Calculations on the neutral antimony vacancy (V$_{\mathrm{Sb}}$) (site 2 of 3) in In$_4$Ga$_3$As$_4$Sb$_3$ [Cm] (42-atom cell, from the pure elements) with DFT-r2SCAN (remark: doubtful) yield a formation enthalpy of 1.5 eV.